{"compound": "LaBO₃ (lanthanum borate)", "system": "(010)-oriented slab, ≈8-Å-thick layer", "method": "PBEsol", "electron affinity [eV]": 2.79}